Simulation summary

* elementary step CH2CCH2* + * → CH2C* + CH2* on tetragonal WSi2(112) with Si termination: harmonic transition-state theory on rev-vdW-DF2 (remark: this method missed its lab check on barriers; the surface itself rearranges) log10 of the forward rate constant in s⁻¹ (200 °C) 5.8, log10 of the forward rate constant in s⁻¹ (300 °C) 7.0, log10 of the forward rate constant in s⁻¹ (400 °C) 7.9, log10 of the backward rate constant in s⁻¹ (300 °C, per site at unit coverages) 6.3, log10 of the reaction probability per collision from the gas (300 °C) 0.0